Within r2SCAN+rVV10, a surface O atom (bonded to Si, and to Ni of the adsorbate; 0.2 Å below the adsorbate-free surface's top heavy atom) beside the adsorbed product of the step O-H* + Ni(acac)2 → O-Ni(acac)* + Hacac on hydroxylated α-cristobalite SiO2(101) (single silanols, 4.9 OH/nm²) (adsorbate coverage of 0.61 per nm²) (remark: the product may have lower forms) is found to have a d_O-Si of 1.58 Å and a substrate–adsorbate bond distance d(O–Ni) of 1.83 Å.